crystal  system  method  remark  log10 of the net turnover frequency in s⁻¹ at 150 °C, neglecting competing reactions  log10 of the net turnover frequency in s⁻¹ at 250 °C, neglecting competing reactions  log10 of the net turnover frequency in s⁻¹ at 350 °C, neglecting competing reactions  log10 of the net turnover frequency in s⁻¹ at 450 °C, neglecting competing reactions
methylated amorphous SiO2 (a model of SiOCH), with 2.8 Si-CH3 and 1.4 OH per nm²  reaction O-H* + RuCpEt(CO)2 → O-Ru(C5H5)(CO)2* + C2H6 (RuCpEt(CO)2 = dicarbonyl(cyclopentadienyl)(ethyl)ruthenium), 1.45 nm² cell, gas at 10 Pa  transition-state theory on ωB97M-V//r2SCAN+rVV10  r2SCAN+rVV10 missed its lab check on sticking probabilities; a lower path may exist; one patch of a glass that a learned potential made; the slab may have a lower form; with estimated vibrations  -10.1  -8.5  -7.3  -6.4